{"compound": "Ca2(O2)F2", "space_group": "P-1, triclinic", "method": "BSE on r2SCAN", "X-ray linear dichroism (XLD) at the oxygen K edge [Mb]": 16.47, "BSE core-exciton binding energy of the first O K-edge peak [eV]": 5.3}